Computed values

formula & symmetry & method & remark & atomic volume [Å^3/atom] \\
\hline
Ir2Si & Fm-3m & PET-OMAD-S (machine-learned potential) & - & 15 \\
intermetallic Mn$_2$FeAl$_3$ & P4/mmm & PBEsol & - & 12 \\
Sc$_3$GaAl$_2$N$_6$ (scandium gallium aluminum nitride) & Cm & PBEsol & doubtful: it relaxed to a cell whose proportions differ from the given one's by over 8% & 12 \\
Pt$_2$Pd$_2$SiGe & Imma & SOGGA & - & 15 \\
HfZr$_2$AlN (hafnium zirconium aluminum nitride) & Cmcm & MS-PBEl & - & 17 \\
BaPb2Nb2O8 & R3m & HSE06 & - & 17 \\
intermetallic RhNiCuZn & F$\bar{4}$3m & r2SCAN+rVV10 & - & 12 \\
PtNiGe (platinum nickel germanide) & P4/nmm & PBEsol & - & 13 \\